{"compound": "clean W(110)", "system": "reaction Hf(NEtMe)4 → C12H31HfN4* + H* (by C-H scission; Hf(NEtMe)4 = tetrakis(ethylmethylamido)hafnium) at a full inhibitor layer of aniline (bound by aniline → C6H6N* + ½ H2; 2.0 per nm²), less one molecule per cell,, A = 1.48 nm² per cell", "method": "optB88-vdW//r2SCAN+rVV10", "remark": "not checked against measurements; an unconfirmed saddle", "apparent activation energy relative to the separated reactants [eV]": -1.26, "Ea from the adsorbed state [eV]": 0.35, "change in transition-state energy due to the inhibitor (inhibited − uninhibited, most favorable site on each) [eV]": 1.46}
{"compound": "clean Ru(0001)", "system": "reaction HfCp2Me2 → Hf(C5H5)Me2* + C5H5* (HfCp2Me2 = bis(cyclopentadienyl)dimethylhafnium), A = 1.01 nm² per cell", "method": "r2SCAN+rVV10", "remark": "this method missed its lab check on barriers; a higher saddle may lie on the way", "apparent activation energy relative to the separated reactants [eV]": -2.44}
{"compound": "amorphous SiO2 surface with an OH density of 4.1 nm⁻²", "system": "reaction [C6H4N3]* + HfCp(NMe2)3 → NMe2* + [C6H4N3]Hf(C5H5)(NMe2)2 (HfCp(NMe2)3 = (cyclopentadienyl)tris(dimethylamido)hafnium) at a full inhibitor layer of benzotriazole (bound by benzotriazole + OH* → C6H4N3* + H2O; 2.1 per nm²), A = 1.45 nm² per cell", "method": "optB88-vdW//r2SCAN+rVV10", "remark": "not checked against measurements; an unconfirmed saddle; one patch of a glass that a learned potential made; the slab has a lower form", "apparent activation energy relative to the separated reactants [eV]": -0.18, "Ea from the adsorbed state [eV]": 1.18}
{"compound": "amorphous HfO2 surface with an OH density of 6.7 nm⁻²", "system": "reaction O-H* + Hf(MeCp)2Me2 → O-Hf(MeCp)2Me* + CH4 (Hf(MeCp)2Me2 = dimethylbis(methylcyclopentadienyl)hafnium) at a full inhibitor layer of acetic acid (bound by AcOH + OH* → C2H3O2* + H2O; 6.7 per nm²), less one molecule per cell,, A = 1.19 nm² per cell", "method": "HSE06-D3(BJ)//r2SCAN+rVV10", "remark": "not checked against measurements; a surface atom is drawn up, over an unknown barrier; an unconfirmed saddle; one patch of a glass that a learned potential made", "apparent activation energy relative to the separated reactants [eV]": 0.74, "Ea from the adsorbed state [eV]": 1.57, "change in transition-state energy due to the inhibitor (inhibited − uninhibited, most favorable site on each) [eV]": 1.36}